{"compound": "ordered CdS0.5Te0.5", "space_group": "R3m, no. 160", "method": "MACE-MPA-0 (machine-learned potential)", "elastic tensor component C44 [GPa]": 11.88, "Poisson's ratio (Voigt–Reuss–Hill average)": 0.347, "longitudinal sound velocity v_l (polycrystalline) [km/s]": 3.381, "shear sound speed (polycrystalline) [km/s]": 1.638, "Debye temperature from elastic constants [K]": 173.9}